- Ta3V2Pd (space group Cmmm): MACE-MPA-0 (machine-learned potential) formation energy -0.10 eV/atom
- CsIn3 (space group F222), neutral Cs vacancy (16-fold site), 24-atom cell: DFT (r2SCAN) mean outward shift of the defect site's first shell of neighbours -0.062 Å, largest shift of a host atom 0.260 Å
- ordered Cd0.5Hg0.25Zn0.25S (space group Pmm2), Hg_Zn^0, supercell of 32 atoms: DFT (r2SCAN) mean outward shift of the defect site's first shell of neighbours 0.190 Å, largest shift of a host atom 0.203 Å
- (0 1 0) TaV5C6 surface (space group C2/m), film 4.4 angstroms in thickness: MS1 (remark: doubtful: it includes the strain energy of another functional's geometry) surface energy 3.27 J/m2
- (11-20) LiBeAs surface (space group P6_3mc), film 7.7 angstroms in thickness: HISS electron affinity 2.74 eV
- CaAgAsO4 (space group Cmcm), Mo substituting for As, 1 in 4: hybrid DFT (HSE06) calculated widest gap near the Fermi level 2.078 eV, calculated gap between filled and empty levels 0.568 eV, net spin moment of the cell 1 μB, largest spin moment on one atom 0.712 μB
- MgAs4 (space group P2_1/c): PET-OMat-S (machine-learned potential) elastic Debye temperature 275.4 K
- B2PAs (space group I-42d): DFT (LDA) calculated widest gap near the Fermi level 1.204 eV, calculated gap between filled and empty levels 1.204 eV
- HfNb2Mo (space group P4/mmm), (110) surface, 6.8 Å film: PET-MAD-S 1.6 (machine-learned potential) surface energy 2.38 J/m2
- LiSr2SiO4F (space group P21/m), Pt substituting for Li, 1 in 4: DFT (r2SCAN) (remark: doubtful) calculated widest gap near the Fermi level 2.161 eV
- TaNb2WCo8 (space group P3m1), Zr_Nb (next to 12 Co, 1 Nb and 3 W), 1 out of 6: DFT (r2SCAN) substitution energy -0.11 eV
- LiCd3Ti4Al4Ga4 (space group Fmm2): hybrid DFT (HSE06) formation energy -0.27 eV/atom